Computed values

compound	symmetry	case	functional	remark	result
LiNbO3	R3c	LiNbO3-type structure, in hydrostatic tension	RPBE	past the first instability in r2SCAN	hydrostatic stress σh (tension positive) at 4% average linear strain 5.56 GPa
GeTe	#160	polar rhombohedral structure, in hydrostatic tension	r²SCAN	-	hydrostatic stress σh (tension positive) at 0.8% average linear strain 0.59 GPa; hydrostatic stress σh (tension positive) at 2% average linear strain 1.26 GPa; hydrostatic stress σh (tension positive) at 3% average linear strain 1.55 GPa; hydrostatic stress σh (tension positive) at 3.5% average linear strain 1.64 GPa; hydrostatic stress σh (tension positive) at 4% average linear strain 1.67 GPa; hydrostatic stress σh (tension positive) at 4.4% average linear strain 1.70 GPa